Computed values

Task: estimate the rev-vdW-DF2 result for the reaction Si3H8* → SiH3SiH2* + SiH3* on Si-terminated CoSi2(111) precovered with 2.7 Me-amd per nm² (1.49 nm² cell, Me-amd: N,N'-dimethylacetamidinate) (remark: the layer has a lower arrangement that the search missed; the barrier may be too high, as the path starts above the reactants' lowest state; the layer rearranges into a higher form than its reference, and a lower one may exist).
Answer: Si–Si distance at the transition state (breaking bond) 2.64 Å, ν_imag of the transition state (magnitude, slab frozen) 94 cm⁻¹, Bader charge on the adsorbate in the transition state (net) -0.50 e and ZPE difference between transition state and initial state -0.06 eV